According to HSE06, Mg on the Hf site adjacent to Ta on the Hf site in m-hafnium dioxide (charge 0, spin 1/2, about C1 symmetry, nucleus: Ta with 7 O at 1.88 to 2.27 Å, part of the defect, 3.72 Å from the atom with the most spin) (remark: transition-metal guests' couplings missed their lab check; this charge is never the stable one; the isotropic part lacks core polarization; in a test radical the isotropic part was over 25% off the all-electron value) has a ¹⁸¹Ta anisotropic hyperfine parameter b (A∥ = a + 2b) of -0.10 MHz.